Simulation summary

When Cu₃AuIn (Imma, no. 74) is calculated with r2SCAN, the distance between nearest copper atoms is 2.46 angstrom, the NN Cu–Au separation is 2.67 angstrom and the NN Cu–In separation is 2.74 angstrom.
When Cs2MnAlTe4 (Fddd) is calculated with r2SCAN+rVV10, the NN Al–Te separation is 2.62 angstrom, the NN Mn–Te separation is 2.65 angstrom and the NN Cs–Te separation is 3.96 angstrom.
When Pt₂ZnAl (P4/mmm, no. 123) is calculated with r2SCAN, the NN Pt–Al separation is 2.67 angstrom and the NN Pt–Zn separation is 2.67 angstrom.
When C₇H₄N₂F₂ (P-1, no. 2) is calculated with r2SCAN+rVV10, the NN C–H separation is 1.08 angstrom, the NN C–N separation is 1.16 angstrom, the NN C–F separation is 1.37 angstrom and the distance between nearest carbon atoms is 1.39 angstrom.
We ran r2SCAN on Sc₃Mg₃In₂ (Amm2, no. 38) and found that its NN Sc–In separation is 3.11 angstrom and its distance between nearest magnesium atoms is 3.13 angstrom.
When BiU₃N₄ (P4/mmm, no. 123) is calculated with r2SCAN, the NN U–N separation is 2.19 angstrom and the NN Bi–U separation is 3.48 angstrom.
We ran r2SCAN+U on Co₃OF₅ (Amm2, no. 38) and found that its NN Co–O separation is 1.74 angstrom and its NN Co–F separation is 1.97 angstrom.
We ran r2SCAN on La₂YCu₂ (P4/mbm, no. 127) and found that its distance between nearest copper atoms is 2.80 angstrom, its NN La–Cu separation is 3.07 angstrom and its NN Y–Cu separation is 3.26 angstrom.
We ran r2SCAN+rVV10 on BaPbIn₂I₆ (R3, no. 146) and found that its NN Pb–I separation is 3.21 angstrom, its NN Ba–I separation is 3.39 angstrom and its NN In–I separation is 3.44 angstrom.
We ran r2SCAN on Hf₅ZrZn₆ (Immm, no. 71) and found that its NN Hf–Zn separation is 2.83 angstrom and its NN Zr–Zn separation is 2.87 angstrom.
When Ag2ZnAl (Cm) is calculated with r2SCAN, the NN Ag–Al separation is 2.77 angstrom and the NN Ag–Zn separation is 2.77 angstrom.
We ran r2SCAN on Ag₄SeF₃ (I4/mmm, no. 139) and found that its NN Ag–F separation is 2.30 angstrom and its NN Ag–Se separation is 2.57 angstrom.